DFT results

formula  space group  system  functional  remark  result
α-aluminium oxide  R-3c  oxygen-site phosphorus, 1E20 defects/cm3 of charge +5, P shifted off its lattice site (interstitial-like, adjacent vacancy), no phonon scattering by carriers, single-mode RTA, 300 K  HSE06 (partly with r2SCAN force constants) + T-matrix and Boltzmann transport  the same calculation in r2SCAN missed its lab check on dopants that give free carriers; the defect's scattering is probably a little low  frequency below which phonons carry 50% of the heat 3.4 THz; MFP below which phonons contribute 50% of the lattice thermal conductivity 47 nm
amorphous In-Ga-Zn oxide (In:Ga:Zn = 4:1:1)  -  In atom (with a share of the trapped electrons; neighbours O at 2.14, 2.15, 2.20 and 2.22 Å; nearest metal In at 3.02 Å; 1.61 Å from the defect) at an O vacancy (charge 0; the missing O was bonded to 4 In; nearest metals In at 1.6 Å, In at 2.0 Å, In at 2.2 Å, In at 2.6 Å and Ga at 3.7 Å)  r²SCAN  not checked against measurements; a learned potential made the glass; it may ionize in a larger cell; with the core hole its sign may differ  initial-state ΔBE(In 1s) vs. the In mean in the defect-free film 0.36 eV; initial-state ΔBE(In 1s) vs. the same atom without the defect 0.68 eV
amorphous indium-zinc oxide (1:3 In:Zn)  -  O atom (bonded to 1 In and 2 Zn; 3.77 Å from the defect) at an O vacancy (charge 0; the missing O was bonded to 2 In and 2 Zn; nearest metals Zn at 1.5 Å, In at 1.9 Å, In at 2.4 Å, Zn at 2.6 Å and Zn at 3.0 Å)  HSE06 on r2SCAN geometries  such values missed their lab check; a learned potential made the glass; it may ionize in a larger cell; includes a lasting rearrangement of the glass  ¹⁷O NMR quadrupolar coupling parameter C_Q 3.73 MHz
ruthenium metal  P63/mmc  brittle cleavage along a (0001) sheet of Cu solutes occupying Ru lattice sites, Γ_Cu = 3.95 nm⁻² (1 per 4 primitive 2D cells), cell charge q = 0, cleaved between atomic planes spaced by 2.13 Å  PBEsol on rescaled r2SCAN geometries  not checked against measurements  change in rigid work of separation per Cu atom relative to the pure crystal -1.12 eV; maximum traction under rigid separation (estimated at the r2SCAN peak-traction opening) 37.7 GPa; relative shift of the maximum traction from the pure-crystal value, estimated at the opening of maximum traction in r2SCAN -10.4 %
reaction Mo(N(CH3)2)(NH)* + H* → Mo(NH)* + HN(CH3)2* on Mo/N-terminated β-Mo2N(001)  -  -  harmonic transition-state theory on RPBE//rev-vdW-DF2  the saddle is only one stage's, and another may be higher; a much lower path may exist; DFT didn't follow the whole path  log10(k_f/s⁻¹) at 200 °C, per site at unit coverages -6.3; log10(k_f/s⁻¹) at 300 °C, per site at unit coverages -2.9; log10(k_f/s⁻¹) at 400 °C, per site at unit coverages -0.5
gaseous SiCl2(NEtMe)  -  name: dichloro(ethylmethylamido)silicon  ωB97M-V without VV10//ωB97X-D3(BJ)  not checked against measurements  average static electronic dipole polarizability 15.6 Å³
I_Si in CoSi2(110) (Co/Si-terminated, site depth 1.9 Å)  -  -  r2SCAN+rVV10 on rescaled rev-vdW-DF2 geometries  the same calculation in rev-vdW-DF2 missed its lab check on pure metals  E_f(I_Si) vs. HI(g) − 0.5 H2(g) and solid Si 3.61 eV; segregation energy E_seg with respect to the same type of site at a depth of 3.8 Å (negative if this site is favoured) -0.22 eV
BaF2(111) surface  -  reaction Ba* + F* + Al(CH3)3(g) → Ba(CH3)* + AlF(CH3)2(g) at a top Ba atom (originally bonded to 7 F), cell area 1.48 nm²  rev-vdW-DF2//r2SCAN+rVV10  not checked against measurements  energy of reaction for ligand uptake 1.02 eV
antipolar orthorhombic (Pbca) ZrO2 with Al on 3.12% of the cation sites, Y on 3.12% of the cation sites and compensating vacancies on 1.56% of the O sites  -  stress-free, one quasi-random Zr30AlYO63 cell  GGA-PBEsol  not checked against measurements  energy difference from the polar Pca2_1 phase, E − E(Pca2_1) -10.2 meV per formula unit
amorphous indium-gallium oxide (3:1 In:Ga)  -  H atom (neighbours In at 1.88 Å (which has 5 O), In at 2.00 Å (5 O), In at 2.25 Å (5 O); nearest O at 2.64 and 2.73 Å) at an O vacancy holding two H (charge +2; as one H on metal and a hydroxyl; the missing O was bonded to 3 In; nearest metals In at 1.8 Å, In at 2.2 Å, In at 2.3 Å, In at 3.7 Å and In at 3.7 Å)  r²SCAN  such values missed their lab check, which had only other elements; a learned potential made the glass; the sign means little, as η is near 1  ²H quadrupole coupling C_Q (eQV_zz/h) 0.042 MHz; quadrupolar asymmetry 0.88
amorphous In_5Mg_1O_x  -  -  TASK  a learned potential made the glass; not checked against measurements  mean conduction-band effective mass 0.264 m₀
ScIrGe  Pnma  r2SCAN-relaxed structure, b < a < c  PBEsol + Boltzmann transport with a constant mean free path  the same calculation in r2SCAN missed its lab check; the mean Hall coefficient's sign depends on the scattering that is assumed  ordinary Hall effect (OHE) coefficient in a weak a-axis magnetic field at 295 K (negative for electrons) 12.0 ×10⁻¹⁰ m³/C; ordinary low-field Hall coefficient R_H for B ∥ b at 295 K (negative for electrons) 2.48 ×10⁻¹⁰ m³/C; low-field ordinary R_H (295 K, H ∥ c) -19.9 ×10⁻¹⁰ m³/C; 295 K ordinary Hall coeff. (low field, avg. over directions, − for electrons, + for holes) -1.82 ×10⁻¹⁰ m³/C